Computed values

r²SCAN+rVV10 gives a Hf atom (in Cl3Hf; bonded to 3 Cl, and to 4 N of the surface) of the adsorbed product of the step N-H* + HfCl4 → N-HfCl3* + HCl on β-Si$_3$N$_4$(0001) surface with 6.0 NH$_2$ and 6.0 NH groups per nm² (0.67 nm⁻² coverage) (remark: the product may have lower forms) a shortest Hf-Cl bond distance of 2.44 Å, a distance from Hf to its farthest bonded Cl neighbor of 2.52 Å, a min. Hf-N bond length (to surface) of 2.10 Å, a Hf-N bond length to surface (max) of 2.51 Å and a height relative to the topmost heavy atom of the surface before adsorption of 0.6 Å.
r²SCAN+rVV10 predicts that a Hf atom (in Cl3Hf; bonded to 3 Cl, and to Si of the surface) of the adsorbed product of the step Si-H* + HfCl4 → Si-HfCl3* + HCl on Si0.5Ge0.5(100)-(2×1), with one H on each dimer atom (coverage 0.82 per nm²) (remark: one random arrangement of the alloy; the product may have lower forms) has a shortest Hf-Cl bond distance of 2.30 Å, a distance from Hf to its farthest bonded Cl neighbor of 2.31 Å, a Hf–Si bond length to the surface of 2.64 Å and a height relative to the topmost heavy atom of the surface before adsorption of 2.6 Å.
r²SCAN+rVV10 gives a Hf atom (in Cl3Hf; bonded to 3 Cl, and to 2 O of the surface) of the adsorbed product of the step O-H* + HfCl4 → O-HfCl3* + HCl on AlN(10-10), with one OH on each top Al and one H on each top N (coverage 1.08 per nm²) (remark: the surface is metastable, as it has a lower form; the product may have lower forms) a shortest Hf-Cl bond distance of 2.36 Å, a distance from Hf to its farthest bonded Cl neighbor of 2.40 Å, a min. Hf-O bond length (to surface) of 1.89 Å, a Hf-O bond length to surface (max) of 2.26 Å and a height relative to the topmost heavy atom of the surface before adsorption of 1.5 Å.
r²SCAN+rVV10 gives a Hf atom (bonded to 4 Cl, and to 2 O of the surface) of intact adsorbed HfCl4 on OH-terminated amorphous InGaZnO$_4$ (6.9 OH nm⁻²) (0.86 nm⁻² coverage) (remark: one small patch, and a learned potential made the glass; the surface is metastable, as it has a lower form; a bond of the surface opens) a shortest Hf-Cl bond distance of 2.39 Å, a distance from Hf to its farthest bonded Cl neighbor of 2.54 Å, a min. Hf-O bond length (to surface) of 1.99 Å, a Hf-O bond length to surface (max) of 2.20 Å and a height relative to the topmost heavy atom of the surface before adsorption of 0.0 Å.